1. GeSi2O6 (Pnma): DFT-r2SCAN crystal density 4.91 g/cc, signed distance to the hull of all other phases (positive above) 147 meV atom⁻¹, E_coh per atom 5.80 eV per atom